DFT results

## Nb3AlC2 (P63/mmc)
PBEsol results
formation energy: -0.62 eV per atom